* MnCo2Ge in Fm-3m: DFT (PBEsol) mean atomic volume 11 A^3/atom
* Al3GaP4 in Cm, +1.2% uniaxial strain along [010]: DFT (PBEsol) softest optical mode frequency at q = 0 (negative if unstable) 88.97 cm⁻¹, average electronic part of the relative permittivity 8.964, orientationally averaged refractive index in the long-wavelength limit 2.994
* indium monosulfide, sheet, uniaxially strained in-plane by +1.6%, normal to a shortest lattice vector, remaining dimensions unchanged: DFT (PBE) average nearest-neighbor distance 2.552 Å, vertical distance between the top and bottom atoms 5.146 Å, shortest S–neighbor distance in the first coordination shell 2.552 Å, first-shell S bond distance (max.) 2.560 Å
* LuAgS2 in I4_1/amd, No. 141, -1.6% (100) biaxial strain: r2SCAN meta-GGA electron effective mass m* 0.29 mₑ
* EuNi2As2 in I4/mmm, +1.6% biaxial strain in the (001) plane, other dimensions held: DFT (PBE) (remark: doubtful) density of states within about 0.2 eV of the Fermi energy 0.973 states/eV per atom, spin polarisation near the Fermi level 48.15 %
* SnZnO2 in Cm, No. 8: SevenNet-0 (machine-learned potential) (remark: doubtful: it includes the strain energy of another functional's geometry) ΔE_f -1.2 eV atom⁻¹
* gold(I) chloride, sheet, biaxially strained in plane by -1%: DFT (PBE) E_vac − E_VBM 5.8 eV
* HfWO5 in Pmn2_1, No. 31: DFT (PBE) electron effective mass m* 0.76 mₑ
* ScTlMo2O8 in P-3m1, No. 164: DFT (PBEsol) calculated bandgap 3.5 eV
* MoReS4 in P-6m2, No. 187, P = 1 GPa: DFT (PBE) density of states within about 0.2 eV of the Fermi energy 0.530 states/eV per atom
* GeSi7 in Pm, No. 6, +2.4% strain along the [001] axis, no transverse cell relaxation: Tersoff (force field) softest optical mode frequency at q = 0 (negative if unstable) 136.8 cm⁻¹
* Pd in Fd-3m: r2SCAN meta-GGA VRH Poisson's ratio 0.352, v_L (polycrystal) 4.590 km/s, v_t (polycrystal) 2.191 km/s, elastic-constant Debye temperature T_D 292.4 K; vs experimental value: Pd (Fm-3m): transverse speed of sound 1.958 km/s (298 K, quasi-isotropic); Pd (fcc, Fm-3m): Poisson's ratio 0.394, longitudinal speed of sound 4540 m/s (293 K), Debye temperature 270 K
* Y2Ru2GeSi in Pmn2_1, No. 31: PET-OMat-S (machine-learned potential) ΔE_f -0.8 eV atom⁻¹
* Mg2CdZnSe4 in Cm: DFT (PBE) mean atomic volume 27 A^3/atom
* In2Ga4As5Sb in P3m1, No. 156, +2% [11-20] uniaxial strain: HSE06 hybrid DFT (remark: doubtful: the step to a band edge, which was taken from another method's bands, may not hold here) calculated bandgap 0.0 eV
* WMoSe3Te, sheet: HSE06@PBE (remark: doubtful) electron affinity 3.5 eV
* Pb7S5Te2 in C2/m, No. 12, -1.5% [010] uniaxial strain: DFT (PBEsol) energy relative to the unstrained structure 1.144 meV/atom, σ_uniaxial (tensile > 0) -0.882 GPa
* TaVO5 in Pm, No. 6, P = 1.5 GPa: DFT (PBE) a-axis lattice constant 3.818 Å, cell length b 3.651 Å, cell parameter along the c axis 6.426 Å, density 5.858 g/cm3, average nearest-neighbor distance 1.826 Å, shortest Ta–neighbor distance in the first coordination shell 1.907 Å
* LaLuAl2O6 in Imm2, No. 44: DFT (PBE) mean atomic volume 11 A^3/atom
* Ta4CN3 in Pm-3m: SevenNet-l3i5 (machine-learned potential) v_L (polycrystal) 5.505 km/s, v_t (polycrystal) 2.306 km/s, elastic-constant Debye temperature T_D 350.6 K
* SrPbTi2O6 in P4/mmm, No. 123, -1% (001) biaxial strain: r2SCAN meta-GGA a-axis lattice constant 3.886 Å, cell parameter along the c axis 7.915 Å, density 6.759 g/cm3, average nearest-neighbor distance 2.111 Å, shortest Pb–neighbor distance in the first coordination shell 2.748 Å, first-shell Pb bond distance (max.) 2.801 Å
* mercurous bromide in I4_1/amd, No. 141: PBE+D3(BJ) cell parameter along the c axis 9.772 Å
* Sc3Al2N5 in Immm, No. 71, under +3% shear between [100] and [001]: DFT-LDA electron effective mass m* 0.34 mₑ
* ScGeSbTe4 in I-4m2, +1.5% biaxial strain in the (001) plane, other dimensions held: DFT (PBE) (remark: doubtful) energy relative to the unstrained structure 5.375 meV/atom